Computed values

## V2TiMoS8 (space group Pmm2), Pb substitutional on vanadium (site 2 of 2), 1 in 4
PET-OMat-S (machine-learned potential) results
remark: doubtful: it includes the strain energy of another functional's geometry
substitution energy E_sub: 5.59 eV

## MgP2 (space group Cmce), Te substitutional on P (4-fold site), 1 in 24
DFT (PBEsol) results
remark: doubtful
substitution energy E_sub: 1.27 eV

## Ba3Au3Ag2 (space group P2_1/m), In substitutional on Ag, 1 in 8
DFT (r2SCAN) results
substitution energy E_sub: -0.13 eV

## MgNb4O10 (space group P1), Zr substitutional on Nb (site 4 of 4), 1 in 8
WC results
remark: doubtful: it includes the strain energy of another functional's geometry
substitution energy E_sub: -2.14 eV

## Ca2ScAg3 (space group P4/mmm), Cd substitutional on Ag (14-fold site), 1 in 12
DFT (PBEsol) results
substitution energy E_sub: 0.00 eV

## PbClBr (space group Pnma), In substitutional on Pb, 1 in 8
DFT-LDA results
remark: doubtful: it includes the strain energy of another functional's geometry
substitution energy E_sub: 1.46 eV

## Sr2Mg2SiGe (space group P4mm), Pb substitutional on Mg, 1 in 8
DFT (r2SCAN) results
substitution energy E_sub: 1.32 eV

## TiV8Mo3 (space group P3m1), Ta substitutional on vanadium (site 1 of 4), 1 in 24
BEEF-vdW results
remark: doubtful: it includes the strain energy of another functional's geometry
substitution energy E_sub: 0.56 eV

## Ta5Mo4 (space group P-3m1), Nb substitutional on Ta (site 3 of 3), 1 in 20
hybrid DFT (HSE06) results
remark: doubtful: it includes the strain energy of another functional's geometry
substitution energy E_sub: 0.05 eV

## ZrS2I2, Cl substitutional on I in a sheet, 1 in 12
r²SCAN+D3(BJ) results
remark: doubtful: it includes the strain energy of another functional's geometry
substitution energy E_sub: -0.94 eV

## CdZn2STe2 (space group Imm2), Br substitutional on S, 1 in 5
mBEEF results
remark: doubtful: it includes the strain energy of another functional's geometry
substitution energy E_sub: 1.12 eV

## Mg4Zn4S5Te3 (space group P3m1), As substitutional on Te (site 3 of 3), 1 in 9
BEEF-vdW results
remark: doubtful: it includes the strain energy of another functional's geometry
substitution energy E_sub: 1.05 eV

## Ti3GaO (space group Cmcm), Mo substituting for Ti (site 2 of 2), 1 in 18
DFT-LDA results
remark: doubtful: it includes the strain energy of another functional's geometry
substitution energy E_sub: 1.64 eV

## wurtzite GaP (space group P63mc), Ti substituting for Ga, 1 in 18
hybrid DFT (HSE06) results
remark: doubtful: it includes the strain energy of another functional's geometry
substitution energy E_sub: 0.53 eV

## β-arsenic tritelluride, Nb substitutional on Te (6-fold site), 1 in 21
PET-OMAD-S+D3(BJ) (machine-learned potential) results
substitution energy E_sub: 0.82 eV

## HgZn5Se3Te3 (space group Cm), Cl substitutional on Te (site 2 of 3), 1 in 9
DFT-LDA results
remark: doubtful: it includes the strain energy of another functional's geometry
substitution energy E_sub: 0.11 eV

## ilmenite-type magnesium metagermanate (space group R-3), In substitutional on Mg, 1 in 8
hybrid DFT (HSE06) results
remark: doubtful: it includes the strain energy of another functional's geometry
substitution energy E_sub: 5.86 eV

## Sc4GeAsTe2 (space group P2/m), Al substitutional on As, 1 in 4
DFT (PBEsol) results
substitution energy E_sub: 3.24 eV

## Ti5Ta3C4 (space group R3m), Sc substitutional on Ti (site 1 of 3), 1 in 20
hybrid DFT (HSE06) results
remark: doubtful
substitution energy E_sub: 0.45 eV

## Au7Zn (space group Fm-3m), Ga substituting for Zn, 1 in 4
DFT (PBEsol) results
substitution energy E_sub: 0.10 eV

## wolframite-type MgMoO4 (space group P2/c), Pb substituting for Mo, 1 in 4
hybrid DFT (HSE06) results
remark: doubtful: it includes the strain energy of another functional's geometry
substitution energy E_sub: 8.88 eV

## La2PtN2 (space group I4/mmm), C substitutional on N, 1 in 10
hybrid DFT (HSE06) results
substitution energy E_sub: 3.17 eV

## Mg3Ni5O8 (space group R-3m), Cr substituting for Ni (site 1 of 3), 1 in 10
hybrid DFT (HSE06) results
remark: not the ground state; doubtful: it includes the strain energy of another functional's geometry
substitution energy E_sub: 0.43 eV

## 2H-niobium disulfide, Pd substitutional on Nb, 1 in 8
rev-vdW-DF2 results
substitution energy E_sub: 2.97 eV